First-principles data

LiInSiF6 (space group P312) by DFT (r2SCAN) -> E_f -3.0 eV/atom
CsFePO4·6H2O (space group Imm2) by r2SCAN+U -> E_f -1.4 eV/atom
orthorhombic Ce5ON4 (space group Immm, orthorhombic) by DFT (r2SCAN) -> E_f -2.0 eV/atom
orthorhombic Cu(O2)F (space group C2221, orthorhombic) by r2SCAN+rVV10 -> E_f -0.8 eV/atom